Calculated properties

Compound, Space group, Functional, Result
La2SnPbO2 (lanthanum tin lead oxide), "P4mm, tetragonal", DFT-r2SCAN, density 7.367 g/cm³; nearest-neighbor distance averaged over all atoms 2.645 Å; mean Sn–neighbor distance (4 nearest neighbors) 3.179 Å; mean Pb–neighbor distance (4 nearest neighbors) 3.179 Å
HfMoZr2Se8, C2/m, r2SCAN+rVV10, density 6.285 g/cm³; nearest-neighbor distance averaged over all atoms 2.618 Å; cell length a 12.36 Å; b-axis lattice constant 7.335 Å; lattice constant c 8.857 Å; angle β between the conventional lattice vectors a and c 134.3 deg
SnWMoSeS5, "Cm, monoclinic", r2SCAN+D3(BJ), density 5.836 g/cm³; nearest-neighbor distance averaged over all atoms 2.448 Å; cell length a 15.94 Å; b-axis lattice constant 3.316 Å; lattice constant c 7.264 Å; angle β between the conventional lattice vectors a and c 109.1 deg
MgHgZn2Se4, I-4, DFT-HSE06, density 5.490 g/cm³; nearest-neighbor distance averaged over all atoms 2.510 Å; cell length a 5.902 Å; lattice constant c 11.66 Å; mean Se–neighbor distance (4 nearest neighbors) 2.548 Å
intermetallic Hf6Ti6Al3In, "Fmm2, orthorhombic", DFT-r2SCAN, density 8.514 g/cm³; nearest-neighbor distance averaged over all atoms 2.889 Å; cell length a 9.672 Å; b-axis lattice constant 11.67 Å; lattice constant c 10.73 Å; mean Al–neighbor distance (12 nearest neighbors) 2.981 Å
MgGeAsP, "I2_12_12_1, orthorhombic", DFT-HSE06, density 3.627 g/cm³; nearest-neighbor distance averaged over all atoms 2.414 Å; cell length a 5.806 Å; b-axis lattice constant 5.889 Å; lattice constant c 10.87 Å; mean P–neighbor distance (4 nearest neighbors) 2.446 Å
Sb2Te2Se3, "C2/m, monoclinic", rev-vdW-DF2, density 5.646 g/cm³; nearest-neighbor distance averaged over all atoms 2.775 Å; mean Te–neighbor distance (2 nearest neighbors) 2.885 Å
AgHg3BiO6 (silver mercury bismuth oxide), "R-3c, rhombohedral", DFT-r2SCAN, density 9.475 g/cm³; nearest-neighbor distance averaged over all atoms 2.107 Å; cell length a 9.840 Å; lattice constant c 12.72 Å; mean Bi–neighbor distance (6 nearest neighbors) 2.123 Å
PtAgGa2, Pmc21, DFT-r2SCAN, density 10.96 g/cm³; nearest-neighbor distance averaged over all atoms 2.543 Å; cell length a 3.442 Å; b-axis lattice constant 6.624 Å; lattice constant c 5.879 Å; mean Ag–neighbor distance (10 nearest neighbors) 2.841 Å
Mg2PtH4 (magnesium platinum hydride), "Fmmm, orthorhombic", DFT-r2SCAN, density 6.611 g/cm³; nearest-neighbor distance averaged over all atoms 1.833 Å; mean Pt–neighbor distance (2 nearest neighbors) 1.622 Å
intermetallic TaNb3Co8Ga4, "Pm-3m, cubic", DFT-PBEsol, density 9.894 g/cm³; nearest-neighbor distance averaged over all atoms 2.543 Å; cell length a 5.878 Å; mean Ta–neighbor distance (8 nearest neighbors) 2.541 Å; mean Nb–neighbor distance (8 nearest neighbors) 2.547 Å
intermetallic Ta5NbW, "Cm, monoclinic", DFT-r2SCAN, density 15.80 g/cm³; nearest-neighbor distance averaged over all atoms 2.791 Å; cell length a 10.39 Å; b-axis lattice constant 3.274 Å; lattice constant c 7.376 Å; angle β between the conventional lattice vectors a and c 98.39 deg
Hf4Nb3WC6, P1, DFT-r2SCAN, density 11.25 g/cm³; nearest-neighbor distance averaged over all atoms 2.177 Å; cell length a 5.617 Å; b-axis lattice constant 6.351 Å; lattice constant c 6.352 Å; mean W–neighbor distance (4 nearest neighbors) 2.139 Å
Sc4NiPt3Cu4Sn4, P-43m, DFT-r2SCAN, density 9.672 g/cm³; nearest-neighbor distance averaged over all atoms 2.754 Å; cell length a 6.436 Å; mean Pt–neighbor distance (8 nearest neighbors) 2.805 Å; mean Ni–neighbor distance (8 nearest neighbors) 2.734 Å
NiPt3O8 (nickel platinum oxide), "P-3m1, trigonal", r2SCAN+rVV10, density 9.690 g/cm³; nearest-neighbor distance averaged over all atoms 1.956 Å; cell length a 6.095 Å; lattice constant c 4.111 Å; mean Ni–neighbor distance (6 nearest neighbors) 1.912 Å; mean Pt–neighbor distance (6 nearest neighbors) 2.024 Å
intermetallic MnCoCuAl, "F-43m, cubic", DFT-PBEsol, density 7.185 g/cm³; nearest-neighbor distance averaged over all atoms 2.485 Å; mean Co–neighbor distance (8 nearest neighbors) 2.485 Å; mean Cu–neighbor distance (8 nearest neighbors) 2.485 Å